Within r2SCAN+rVV10, WMoO4 in Cmmm, No. 65 (at 8 GPa) is found to have a calculated energy band gap of 0.00 eV.

Sn3V2S2Se8 in P3m1 was studied in PBE, where its calculated energy band gap equals 0.00 eV.

RbLiTa2O6 in R32, No. 155 was studied in HSE06@PBE, where its calculated energy band gap equals 4.16 eV.

CsPbHBr2 in P4/mmm was studied in PBE0, where its calculated energy band gap equals 1.19 eV.

Mg2OsH6 in Fm-3m was studied in optB88-vdW, where its calculated energy band gap equals 3.39 eV.

Within PBE0, HfSn3O8 in Pm, No. 6 (-1.6% uniaxial strain along [100]) is found to have a calculated energy band gap of 4.48 eV.

Within PBEsol, ZrVW in Imma is found to have a calculated energy band gap of 0.00 eV.

Within PBE, PtPdGeSi in Pmc21, No. 26 (+1.6% uniaxial strain along [001]) is found to have a calculated energy band gap of 0.00 eV.

TaNbO5 in Pm, No. 6 (+3% biaxial strain in the (001) plane, other dimensions held) was studied in HSE06@PBE, where its calculated energy band gap equals 3.34 eV.

TiReGe in P-62m, No. 189 (-1% uniaxial strain along [11-20]) was studied in r2SCAN, where its calculated energy band gap equals 0.00 eV.

ScTaO4 in C2/c, No. 15 was studied in PBEsol, where its calculated energy band gap equals 3.69 eV.

InGaAlP3 in P3m1, No. 156 was studied in LDA, where its calculated energy band gap equals 1.03 eV.

Mg3HgO4 in Cmmm, No. 65 (-2.25% biaxial strain in the (100) plane) was studied in GW (G0W0@PBEsol), where its calculated energy band gap equals 2.07 eV.

SiGe in Pm, No. 6 (+1.6% uniaxial strain along [010], other dimensions held) was studied in PW91, where its calculated energy band gap equals 0.20 eV. As measured, Si0.5Ge0.5 (alloy, amorphous) has an optical gap of 1.43 eV (film, hydrogenated a-Si,Ge:H, about 50 at.% Ge, magnetron sputtered, Tauc plot).

Within GW (G0W0@PBE), GeSi2 in P-3m1, No. 164 (+1.2% biaxial strain in the (0001) plane) is found to have a calculated energy band gap of 0.85 eV.

Within r2SCAN, a sheet of As2SeS2 is found to have a calculated energy band gap of 2.29 eV.